Computed values

r2SCAN predicts that MgRuGa₅ (P4/mmm, no. 123) has a Ga–Ga nearest-neighbor distance of 2.53 Å, a Ru–Ga nearest-neighbor distance of 2.58 Å and a Mg–Ga nearest-neighbor distance of 2.79 Å.